{"compound": "SiO2 on the polar faces of 4H-SiC", "system": "C atom (bonded to 1 Cl at 1.77 Å and 3 Si at 1.87 to 1.88 Å; bonded to the added Cl; 1.0 Å into the 4H-SiC from the interface at the C face (000-1) of 4H-SiC) at a C dangling bond (backed by three Si) with added Cl (charge 0; 0.1 Å into the 4H-SiC from the interface at the C face (000-1) of 4H-SiC) in a stack", "method": "HSE06 ΔSCF", "remark": "atoms' shifts narrowly missed their lab check; one small model of the interface", "ΔEB(C 1s) relative to the mean EB inside the 4H-SiC without the defect [eV]": 1.46}
{"compound": "bare Al(111)", "system": "C atom (in C4F4; bonded to C, and to 3 Al of the surface) of reacted hexafluorobutadiene (split into 2 × F (on Al) and C4F4 (on Al)), coverage 0.91 per nm²", "method": "PBEsol ΔSCF on r2SCAN+rVV10 geometries", "remark": "not checked against measurements; other products may be lower", "vacuum-referenced C 1s binding-energy shift (work function of the adsorbate-free surface added) vs. gas-phase C4F6 (C bonded to 2 F and C) [eV]": -9.17}
{"compound": "(101) face of alpha-cristobalite SiO2 with 2.4 O-bound trimethylsilyl groups and 2.4 OH groups per square nanometre", "system": "C atom (in a molecule with no bond to the surface; bonded to 2 H, C and P) of intact adsorbed BuPO3H2, adsorption density 0.61 nm⁻²", "method": "PBEsol ΔSCF on r2SCAN+rVV10 geometries", "remark": "not checked against measurements; one of several forms of this termination", "core-level C 1s binding-energy shift (relative to C bonded to 2 H, C and P in gaseous BuPO3H2) [eV]": -0.94}
{"compound": "amorphous Al2O3 with 7.2 OH per nm²", "system": "C atom (bonded to 3 H and C; one of 6 alike) of intact adsorbed Mo(NtBu)2(NMe2)2, coverage 0.45 per nm²", "method": "HSE06 ΔSCF on r2SCAN+rVV10 geometries", "remark": "not checked against measurements; one small patch, and a learned potential made the glass; the surface is metastable, as it has a lower form; at best metastable, as a reacted form is lower; a bond of the surface opens", "core-level C 1s binding-energy shift (relative to C bonded to 3 H and C in gaseous Mo(NtBu)2(NMe2)2) [eV]": 0.34}
{"compound": "bare CoSi2(111) slab whose topmost trilayer is Si–Co–Si", "system": "C atom (bonded to 3 H and N; one of 2 alike) of intact adsorbed SiH3(NMe2), adsorption density 0.91 nm⁻²", "method": "r2SCAN ΔSCF on r2SCAN+rVV10 geometries", "remark": "not checked against measurements; at best metastable, as a reacted form is lower", "core-level C 1s binding-energy shift (relative to C bonded to 3 H and N in gaseous SiH3(NMe2), after adding the adsorbate-free surface's work function) [eV]": -0.48, "initial-state part of the C 1s shift (relative to C bonded to 3 H and N in gaseous SiH3(NMe2), after adding the adsorbate-free surface's work function) [eV]": 1.77, "final-state (screening) part of the C 1s shift (relative to C bonded to 3 H and N in gaseous SiH3(NMe2), after adding the adsorbate-free surface's work function) [eV]": -2.25}
{"compound": "hydroxylated monoclinic HfO2(-111), with 2.3 terminal OH and 2.3 bridging OH per nm²", "system": "C atom (bonded to 3 H and N; one of 6 alike) of intact adsorbed ZrCp(NMe2)3, coverage 0.76 per nm²", "method": "PBEsol ΔSCF on r2SCAN+rVV10 geometries", "remark": "not checked against measurements", "ΔBE(C 1s) relative to C bound to 3 H and N in CpZr(NMe2)3 vapor [eV]": 0.02}
{"compound": "clean monoclinic ZrO2(-111) surface", "system": "C atom (in C2H6N; bonded to 3 H and N; C-N 1.44 Å; one of 3 alike) of the adsorbed product of the step Hf(NMe2)3* → Hf(NMe2)2* + NMe2* (earlier: Hf(NMe2)4 dissociates at its bond to NMe2), adsorption density 0.75 nm⁻²", "method": "r2SCAN ΔSCF on r2SCAN+rVV10 geometries", "remark": "not checked against measurements; the product may have lower forms", "C 1s core-level shift (CLS) vs. C bonded to 3 H and N in gas-phase TDMAH, averaged over 8 such atoms [eV]": -0.72, "ΔEIS(C 1s) relative to C bonded to 3 H and N in gaseous Hf(NMe2)4, averaged over 8 such atoms [eV]": 0.48, "final-state (screening) contribution to the C 1s core-level shift relative to C bonded to 3 H and N in gaseous Hf(NMe2)4, a mean over 8 such atoms [eV]": -1.20}
{"compound": "bare bixbyite In2O3(111)", "system": "C atom (bonded to 3 H and C) of intact adsorbed acetic acid, coverage 0.56 per nm²", "method": "r2SCAN ΔSCF on r2SCAN+rVV10 geometries", "remark": "not checked against measurements; at best metastable, as a reacted form is lower", "C 1s core-level shift with respect to C bound to 3 H and another C in gaseous AcOH [eV]": -2.43, "initial-state C 1s binding energy shift with respect to C bound to 3 H and another C in gaseous AcOH [eV]": -1.03, "C 1s final-state shift vs. C with 3 H and one C as nearest neighbors in AcOH vapor [eV]": -1.40}
{"compound": "(2×2) phase of fcc-site O on Ir(111) at 1/4 ML coverage", "system": "C atom (bonded to O and Co, and to Ir of the surface; one of 2 alike) of intact adsorbed CoCp(CO)2, adsorption density 0.98 nm⁻²", "method": "RPBE ΔSCF on r2SCAN+rVV10 geometries", "remark": "not checked against measurements; at best metastable, as a reacted form is lower; a bond of the surface opens", "C 1s binding energy plus the adsorbate-free surface's work function, minus the 1s binding energy of C bonded to O and Co in gas-phase CoCp(CO)2 [eV]": -1.37}
{"compound": "bare rutile TiO2(110)", "system": "C atom (in C5HF6O2; bonded to 3 F and C; one of 2 alike) of reacted hexafluoroacetylacetone (enol) (split into C5HF6O2 (on Ti) and H (on O)), coverage 0.87 per nm²", "method": "PBEsol ΔSCF on r2SCAN+rVV10 geometries", "remark": "not checked against measurements; other products may be lower", "core-level C 1s binding-energy shift relative to C bonded to 3 F and C in gaseous Hhfac, a mean over 2 such atoms [eV]": -1.09}
{"compound": "bare (110)-oriented tungsten surface", "system": "C atom (bonded to H and 2 C, and to 3 W of the surface) of intact adsorbed (benzene)(1,3-cyclohexadiene)ruthenium, adsorption density 0.88 nm⁻²", "method": "r2SCAN ΔSCF on r2SCAN+rVV10 geometries", "remark": "not checked against measurements; partly dissociated, with a bond stretched by over 18%", "core-level C 1s binding-energy shift (relative to C bonded to H, 2 C and Ru in gaseous Ru(C6H6)(chd), a mean over 6 such atoms, after adding the adsorbate-free surface's work function) [eV]": -0.66, "initial-state part of the C 1s shift (relative to C bonded to H, 2 C and Ru in gaseous Ru(C6H6)(chd), a mean over 6 such atoms, after adding the adsorbate-free surface's work function) [eV]": 1.86, "final-state (screening) part of the C 1s shift (relative to C bonded to H, 2 C and Ru in gaseous Ru(C6H6)(chd), a mean over 6 such atoms, after adding the adsorbate-free surface's work function) [eV]": -2.52}
{"compound": "bare (111)-oriented platinum surface", "system": "C atom (in C11H10Co2O5; bonded to H, C and Co, and to Pt of the surface) of the adsorbed product of the step CCTBA → CO* + C11H10Co2O5* (CCTBA dissociates at its Co-C bond), adsorption density 0.94 nm⁻²", "method": "r2SCAN ΔSCF on r2SCAN+rVV10 geometries", "remark": "not checked against measurements; the program warned about the relaxation's electronic state; the product may have lower forms", "core-level C 1s binding-energy shift (relative to C bonded to H, C and 2 Co in gaseous CCTBA, after adding the adsorbate-free surface's work function) [eV]": -0.91, "initial-state part of the C 1s shift (relative to C bonded to H, C and 2 Co in gaseous CCTBA, after adding the adsorbate-free surface's work function) [eV]": 1.34, "final-state (screening) part of the C 1s shift (relative to C bonded to H, C and 2 Co in gaseous CCTBA, after adding the adsorbate-free surface's work function) [eV]": -2.25}
{"compound": "bare 4H-SiC(11-20)", "system": "C atom (in C4H12NSi; bonded to 3 H and Si; one of 2 alike) of reacted SiMe3(NMe2) (split into C4H12NSi (on C and Si) and CH3 (on Si)), coverage 0.93 per nm²", "method": "r2SCAN ΔSCF on r2SCAN+rVV10 geometries", "remark": "not checked against measurements; other products may be lower", "EB(C 1s) − EB(C 1s of C bonded to 3 H and one Si in SiMe3(NMe2) gas) [eV]": 0.38, "initial-state contribution to ΔEB(C 1s), referenced to the C site with one Si and 3 H neighbors in (CH3)3SiN(CH3)2(g) [eV]": 1.78, "C 1s final-state shift relative to C bonded to 3 H and Si in gas-phase DMATMS [eV]": -1.40}
{"compound": "clean Cu2O(111)", "system": "C atom (bonded to H and 2 O) of intact adsorbed HCOOH, adsorption density 0.81 nm⁻²", "method": "PBEsol ΔSCF on r2SCAN+rVV10 geometries", "remark": "not checked against measurements; another termination may be more stable; the surface is metastable, as it has a lower form; partly dissociated, with a bond stretched by over 18%; includes a rearrangement of the slab; less sure, as electrons probably drifted into a level that the hole pulls down", "C 1s core-level shift relative to C bonded to H and 2 O in gas-phase HCOOH [eV]": -2.66}
{"compound": "bare β-Si3N4(0001)", "system": "C atom (in C6H14NSi; bonded to 2 H and C, and to Si of the surface; C-C 1.58 Å, C-surface Si 1.88 Å) of reacted SiH3(NiPr2) (split into C6H14NSi (on N and Si), H (on Si) and 2 × H (on N)), coverage 0.67 per nm²", "method": "HSE06 ΔSCF on r2SCAN+rVV10 geometries", "remark": "not checked against measurements; the surface is metastable, as it has a lower form; other products may be lower", "C 1s core-level shift with respect to C bound to 3 H and another C in gaseous SiH3(NiPr2) [eV]": -0.59}
{"compound": "clean MgO(100)", "system": "C atom (in a molecule with no bond to the surface; bonded to H, 2 C and Hf; one of 5 alike) of intact adsorbed HfCp(NMe2)3, adsorption density 0.71 nm⁻²", "method": "PBEsol ΔSCF on r2SCAN+rVV10 geometries", "remark": "not checked against measurements", "C 1s BE shift from gas-phase CpHf(NMe2)3 (reference atom: C bonded to H, 2 C and Hf) [eV]": -0.03}
{"compound": "clean AlN(10-10)", "system": "C atom (bonded to 3 H and N; one of 6 alike) of adsorbed HfCp(NMe2)3 (with a ligand detached from its metal), adsorption density 0.59 nm⁻²", "method": "r2SCAN ΔSCF on r2SCAN+rVV10 geometries", "remark": "not checked against measurements; partly dissociated, with a bond stretched by over 18%; at best metastable, as a reacted form is lower", "carbon 1s binding energy relative to that of C bonded to 3 H and one N in cyclopentadienyl tris(dimethylamino)hafnium vapour [eV]": 0.06, "initial-state shift ΔE_init(C 1s) relative to C bonded to 3 H and N in a free CpHf(NMe2)3 molecule [eV]": 1.00, "C 1s final-state shift with respect to C bonded to 3 H and N in the free HfCp(NMe2)3 molecule [eV]": -0.94}
{"compound": "bare (0001)-oriented ruthenium surface", "system": "C atom (bonded to 3 H and Al) of intact adsorbed AlMeCl2, adsorption density 0.99 nm⁻²", "method": "r2SCAN ΔSCF on r2SCAN+rVV10 geometries", "remark": "not checked against measurements; at best metastable, as a reacted form is lower", "core-level C 1s binding-energy shift (relative to C bonded to 3 H and Al in gaseous AlMeCl2, after adding the adsorbate-free surface's work function) [eV]": -2.47, "initial-state part of the C 1s shift (relative to C bonded to 3 H and Al in gaseous AlMeCl2, after adding the adsorbate-free surface's work function) [eV]": -0.42, "final-state (screening) part of the C 1s shift (relative to C bonded to 3 H and Al in gaseous AlMeCl2, after adding the adsorbate-free surface's work function) [eV]": -2.05}
{"compound": "clean GaN(10-10)", "system": "C atom (in CH3; bonded to 3 H, and to Ga of the surface; one of 2 alike) of reacted GaMe3 (split into CH3Ga (on Ga and N) and 2 × CH3 (on Ga)), adsorption density 1.01 nm⁻²", "method": "r2SCAN ΔSCF on r2SCAN+rVV10 geometries", "remark": "not checked against measurements; other products may be lower", "C 1s binding energy shift with respect to C bound to 3 H and one Ga in gaseous trimethylgallium [eV]": -1.18, "initial-state C 1s core-level binding-energy shift (reference: C bonded to 3 H and Ga in gaseous GaMe3) [eV]": 0.39, "final-state part of the C 1s binding-energy shift vs. C bonded to 3 H and Ga in gas-phase TMGa [eV]": -1.57}
{"compound": "hydroxylated wurtzite ZnO(0001) surface with 5.6 OH per nm² in bridge sites", "system": "C atom (bonded to 3 H and N; C-N 1.45 Å; one of 4 alike) of intact adsorbed HfCp(NMe2)3, adsorption density 0.92 nm⁻²", "method": "PBEsol ΔSCF on r2SCAN+rVV10 geometries", "remark": "not checked against measurements; the slab has an unscreened polarization field; partly dissociated, with a bond stretched by over 18%; a bond of the surface opens", "carbon 1s binding energy relative to that of C bonded to 3 H and one N in cyclopentadienyl tris(dimethylamino)hafnium vapour [eV]": -2.73}
{"compound": "bare NiSi(010), in the setting Pnma, whose b is the shortest axis", "system": "C atom (bonded to H and 2 C; one of 2 alike) of intact adsorbed Pt(MeCp)Me3, coverage 0.89 per nm²", "method": "RPBE ΔSCF on r2SCAN+rVV10 geometries", "remark": "not checked against measurements; the thin slab distorts; the surface is metastable, as it has a lower form; partly dissociated, with a bond stretched by over 18%; at best metastable, as a reacted form is lower", "core-level C 1s binding-energy shift (relative to C bonded to H, 2 C and Pt in gaseous Pt(MeCp)Me3, C-C 1.43 Å, C-Pt 2.33 Å, after adding the adsorbate-free surface's work function) [eV]": -1.47}
{"compound": "Si(100)-(2×1), with one Cl on each dimer atom", "system": "C atom (in C13H17HfO; bonded to 3 C and Hf; one of 2 alike) of reacted Hf(MeCp)2Me(OMe) (split into C13H17ClHfO (with Cl from the slab, with no bond to the surface) and CH3 (on Si)), coverage 0.42 per nm²", "method": "HSE06 ΔSCF on r2SCAN+rVV10 geometries", "remark": "not checked against measurements; other products may be lower", "core-level C 1s binding-energy shift (relative to C bonded to 3 C and Hf in gaseous Hf(MeCp)2Me(OMe)) [eV]": -0.51}
{"compound": "gaseous butylamine (BuNH2)", "system": "C atom (bonded to 2 H and 2 C; C-C 1.52 Å), molecule in vacuo", "method": "all-electron r2SCAN ΔSCF on r2SCAN+rVV10 geometries", "ΔEB(C 1s) relative to C bound to 4 H in CH4(g) [eV]": -0.28}
{"compound": "bare (111)-oriented copper surface", "system": "C atom (in CH3; bonded to 3 H, and to 3 Cu of the surface) of the adsorbed product of the step AlMe2(OiPr) → AlMe(OiPr)* + Me*, adsorption density 1.14 nm⁻²", "method": "r2SCAN ΔSCF on r2SCAN+rVV10 geometries", "remark": "not checked against measurements; the product may have lower forms", "C 1s CLS (reference: C bonded to 3 H and Al in gas-phase Al(CH3)2(OiPr), work function φ of the adsorbate-free surface added) [eV]": -1.05, "initial-state part of the C 1s shift (relative to C bonded to 3 H and Al in gaseous AlMe2(OiPr), after adding the adsorbate-free surface's work function) [eV]": 2.19, "final-state (screening) part of the C 1s shift (relative to C bonded to 3 H and Al in gaseous AlMe2(OiPr), after adding the adsorbate-free surface's work function) [eV]": -3.24}